formula & case & functional & remark & result \\
\hline
Pb$_{0.5}$Sr$_{0.5}$SnO$_{3}$/LaSc$_{0.5}$Al$_{0.5}$O$_{3}$ (substrate: PrScO$_{3}$(001)) & - & a dielectric-dependent hybrid + spin-orbit coupling & - & VBO (Pb0.5Sr0.5SnO3 − LaSc0.5Al0.5O3) 0.463 eV; calculated band gap E$_{g}$ of Pb0.5Sr0.5SnO3 3.325 eV; calculated band gap E$_{g}$ of LaSc0.5Al0.5O3 6.203 eV \\
zircon-type HfSiO$_{4}$(100) with an orthorhombic SrGa$_{2}$Te$_{4}$(010) overlayer & - & r²SCAN+rVV10 & - & interfacial work of separation 0.66 J/m2; shortest nearest-neighbour distance across the interface 2.42 Å; interface dipole -1.02 eV \\
hexagonal WSe$_{2}$(0001) with a tetragonal Ba$_{2}$TiSi$_{2}$O$_{8}$(100) overlayer & - & r²SCAN+rVV10 & - & interfacial work of separation 0.27 J/m2; shortest nearest-neighbour distance across the interface 2.96 Å; interface dipole -0.36 eV \\
NiSi/GaAs(110) Schottky junction & - & r2SCAN meta-GGA & - & areal energy density of the interface 1.26 J/m2 \\
hexagonal Ti(10$\bar{1}$0)/M'-GdTaO$_{4}$(010) stack & - & r²SCAN+rVV10 with HSE06 band edges & this method failed a lab check: a barrier's change between two metals on one substrate; 4f levels left out & φ$_{Bn}$ 1.33 eV; φ$_{Bp}$ 4.27 eV \\
Tm/InGaP$_{2}$(110) Schottky junction & - & r²SCAN with HSE06 band edges & this method failed a lab check: a barrier's change between two contacts on one III–V crystal; this method failed a lab check: a barrier's change between two nitrides or other such compounds on Si or Ge; 4f levels left out & φ$_{Bn}$ 0.70 eV; φ$_{Bp}$ 1.04 eV \\
SrGe/GaAs(110) Schottky junction & - & r2SCAN meta-GGA & - & areal energy density of the interface 0.06 J/m2 \\
VIr/β-Ga$_{2}$O$_{3}$(001) Schottky junction & - & r²SCAN with HSE06 band edges & this method failed its lab check & φ$_{Bn}$ -0.05 eV; φ$_{Bp}$ 4.24 eV \\
crystalline MoNb in contact with a-HfO$_{2}$, interfacial oxygen 4.5 nm⁻² & - & r2SCAN meta-GGA & a learned potential made the glass; this method failed its lab check & eWF 4.093 eV \\
C2/c BeP2(11-1) on Fm-3m SrTe(100) & - & r²SCAN+rVV10 & - & interfacial work of separation 0.73 J/m2; shortest nearest-neighbour distance across the interface 2.61 Å; interface dipole 1.31 eV \\
P4/nmm LaOCl(001) on Fm-3m Cu(100) & - & r²SCAN+rVV10 & an idealized interface; this method failed its lab check & inverse interfacial capacitance density in the optical limit -0.4 m²/F; added EOT (electronic response only) -0.1 Å \\
hexagonal Be(10$\bar{1}$1)/cubic Lu$_{2}$O$_{3}$(110) stack & - & r²SCAN+rVV10 with HSE06 band edges & this method failed a lab check: a barrier's change between two metals on one substrate & φ$_{Bn}$ 1.89 eV; φ$_{Bp}$ 3.82 eV \\
ScSi(010)/Si(001) contact with B dopant atoms on interfacial Si sites & incorporated dose: 0.42x10^14 at/cm2 & r2SCAN meta-GGA & another sort of site lies lower; a nearly equal site gives another shift; the reference site may not be converged; an idealized interface; this method failed its lab check & energy of segregation from the silicon interior to the interface -0.44 eV; interfacial segregation energy relative to bulk ScSi -1.29 eV \\
rhombohedral Bi$_{2}$Se$_{3}$(0001) with a tetragonal MoSi$_{2}$(101) overlayer & - & r²SCAN+rVV10 & this method failed a lab check: work of separation & interfacial work of separation 0.73 J/m2 \\
hexagonal Nb$_{4}$AlC$_{3}$(0001)/hexagonal GdInO$_{3}$(11$\bar{2}$0) stack & - & r²SCAN+rVV10 with HSE06 band edges & this method failed a lab check: a barrier's change between two metals on one substrate; 4f levels left out & φ$_{Bn}$ 0.20 eV; φ$_{Bp}$ 3.34 eV \\
orthorhombic Ni$_{2}$Ge(101)/rhombohedral InGaZnO$_{4}$(11$\bar{2}$0) stack & - & r²SCAN+rVV10 with HSE06 band edges & this method failed a lab check: a barrier's change between two metals on one substrate & φ$_{Bn}$ 0.17 eV; φ$_{Bp}$ 2.82 eV \\
AlP$_{0.5625}$As$_{0.4375}$/Ge (substrate: Ge(110)) & - & HSE06 + spin-orbit coupling & - & VBO (AlP0.5625As0.4375 − Ge) -1.433 eV; calculated band gap E$_{g}$ of AlP0.5625As0.4375 1.990 eV; calculated band gap E$_{g}$ of Ge 0.716 eV \\
Ti(0001)/Ga-terminated Ti$_{2}$GaC(0001) (211 MAX structure) interface & - & r²SCAN+rVV10 & this method failed its lab check & interfacial work of separation 3.94 J/m2; min(W$_{sep}$, 2γ_metal) 3.94 J/m2 \\
CaTi0.25Sn0.75O3/LaSc0.25Ga0.75O3 (substrate: LaSc0.25Ga0.75O3(001)) & - & a dielectric-dependent hybrid + spin-orbit coupling & - & VBO (CaTi0.25Sn0.75O3 − LaSc0.25Ga0.75O3) -0.369 eV; calculated band gap E$_{g}$ of CaTi0.25Sn0.75O3 5.523 eV; calculated band gap E$_{g}$ of LaSc0.25Ga0.75O3 6.467 eV \\
a-Lu$_{0.7}$Ga$_{0.3}$O$_{1.09}$N$_{0.27}$ gate dielectric on Si & - & r²SCAN with hybrid band edges & a learned potential made the glass; this method failed its lab check & electron injection barrier 1.00 eV; hole injection barrier 2.075 eV \\
β-Ga0.75Al1.25O3/β-Ga1.5Al0.5O3 (substrate: β-Ga0.75Al1.25O3($\bar{2}$01)) & - & a dielectric-dependent hybrid + spin-orbit coupling & - & CBO (β-Ga1.5Al0.5O3 − β-Ga0.75Al1.25O3) -0.748 eV; calculated band gap E$_{g}$ of β-Ga0.75Al1.25O3 6.704 eV; calculated band gap E$_{g}$ of β-Ga1.5Al0.5O3 5.701 eV \\
Zn(0001)/WSi$_{2}$(101) (molybdenum disilicide structure) interface & - & r²SCAN+rVV10 & - & interfacial work of separation 1.60 J/m2; min(W$_{sep}$, 2γ_metal) 1.15 J/m2; contact angle θ 0 degrees; interfacial distance 1.84 Å \\
Ta3Ca on amorphous Al2O3 & - & r2SCAN meta-GGA & a learned potential made the glass; this method failed a lab check: effective work function on HfO₂ & eWF 3.261 eV \\
a-SiO$_{1.22}$N$_{0.52}$ gate dielectric on Ga$_{2}$AsSb & - & r²SCAN with hybrid band edges & a learned potential made the glass; this method failed its lab check & electron injection barrier 3.509 eV; hole injection barrier 2.662 eV \\
YSi/Si(110) Schottky junction & - & r2SCAN meta-GGA & - & areal energy density of the interface 0.91 J/m2 \\
Ni(001)/LiCl(001) (rock salt structure) interface & - & r²SCAN+rVV10 with HSE06 band edges & - & φ$_{Bn}$ 3.48 eV \\
P42/mnm IrO2(100) on F-43m NbRuSb(110) & - & r²SCAN+rVV10 & - & shortest nearest-neighbour distance across the interface 1.98 Å; interface dipole 1.63 eV \\
tetragonal Ga$_{2}$AsP(100) [zincblende (110)] with a L21 Co$_{2}$FeAl(110) overlayer & - & r²SCAN+rVV10 & this method failed a lab check: work of separation & interfacial work of separation 2.54 J/m2 \\
tetragonal Pb$_{2}$ZrTiO$_{6}$(110) [perovskite (100)] with a hexagonal Sr(10$\bar{1}$1) overlayer & - & r²SCAN+rVV10 & this method failed a lab check: work of separation & interfacial work of separation 2.14 J/m2 \\
tetragonal Sn(100)/tetragonal AgGaSe$_{2}$(101) stack & - & r²SCAN+rVV10 with HSE06 band edges & this method failed a lab check: a barrier's change between two metals on one substrate & φ$_{Bn}$ 0.42 eV; φ$_{Bp}$ 0.97 eV \\
a-Nd$_{0.9}$In$_{0.1}$O$_{1.5}$ gate dielectric on Ge & - & dielectric-dependent PBE0 & a learned potential made the glass; this method failed its lab check; 4f levels left out & calculated E$_{g}$ (insulator) 4.552 eV \\
cubic HfPdSn(100) with an orthorhombic Ba$_{2}$PdF$_{6}$(100) overlayer & - & r²SCAN+rVV10 & - & interfacial work of separation 1.87 J/m2; shortest nearest-neighbour distance across the interface 2.04 Å; interface dipole 0.44 eV \\